Calculated properties

Hf2Nb2C3 (C2/m) by r²SCAN → mean distance from the Hf site to its 5 nearest neighbours 2.299 Å